Simulation summary

[transition-state theory on RPBE//r²SCAN+rVV10] silanol-terminated SiO2(101) in the α-cristobalite structure, α_OH = 4.9 OH/nm² (single silanols only), reaction O-SiMe2(NMe2)* + H2O → O-SiMe(NMe2)(OH)* + CH4 (co-reactant's ligand exchange; following O-H* + SiMe2(NMe2)2 → O-SiMe2(NMe2)* + HNMe2; the grafted Si is bonded to one O of the surface), 1.63 nm² surface cell (remark: r2SCAN+rVV10 missed its lab check on barriers; a higher saddle may lie on the way): log10 of the rate constant in s⁻¹ from the adsorbed state at 300 °C = -7.8, log10 of the rate constant in s⁻¹ from the adsorbed state at 400 °C = -4.7
[transition-state theory on HSE06-D3(BJ)//r²SCAN+rVV10 with a CCSD(T) cluster correction] H-covered Si(110) surface, apart from the reacting sites, reaction SiH3* + H* → SiH2* + H2(g) (elimination from an adsorbed fragment; the group's H leaves with the other site's H) at two bonded surface atoms (Ge-SiH3 and Ge-H), 1.25 nm² surface cell (remark: not checked against measurements; may be too high, as the path was followed without spin): log10 of k in 1/s for the activated step at a temperature of 400 °C = -6.2, log10 of k in 1/s for the activated step at a temperature of 600 °C = -1.8, log10 of k in 1/s for the activated step at a temperature of 800 °C = 1.0, log10 of k in 1/s for the activated step at a temperature of 1000 °C = 2.8
[transition-state theory on r²SCAN+rVV10] clean Si(001)-2×1, reaction Si2H6(g) → Si2H5* + H* (dissociative adsorption) at the two atoms of one dimer (bare Si and bare Si), 2.36 nm² cell (remark: this method missed its lab check on barriers): log10 of the rate constant in s⁻¹ from the adsorbed state at 800 °C = 10.9, log10 of the rate constant in s⁻¹ from the adsorbed state at 1000 °C = 11.0